Formula; Space group; System; Functional; Remark; e²qQ/h of ⁴⁵Sc [MHz]
wurtzite AlN; -; substitutional lithium impurity at the aluminum site adjacent to a substitutional scandium impurity at the aluminum site (LiAl–ScAl), charge +1, spin 3/2, about Cs symmetry, nucleus: Sc with 4 N at 2.03 to 2.08 Å, part of the defect, 3.02 Å from the atom with the most spin; r2SCAN on HSE06 geometries; not checked against measurements; -10.1
4H-SiC; P6_3mc, #186; substitutional scandium impurity at the silicon site adjacent to a substitutional scandium impurity at the silicon site (ScSi–ScSi), 4H polytype, charge -1, spin 1/2, on the quasi-cubic site of Si and the quasi-cubic site of Si, about C1 symmetry, nucleus: Sc with 4 C at 2.09 to 2.14 Å, part of the defect, 2.09 Å from the atom with the most spin; PBEsol on HSE06 geometries; not checked against measurements; -8.53